PET-OMat-S (machine-learned potential) run on Au3Cu3Sn2 (Pm) finished: V/N = 17.4 Å³/atom